Task: estimate the DD-RSH-CAM result for a copper interstitial in zinc blende gallium(III) phosphide [F-43m].
Answer: distance from the Cu atom to its nearest neighbour, P (charge +1) 2.38 Å and distance from the Cu atom to its nearest neighbour, P (charge 0) 2.38 Å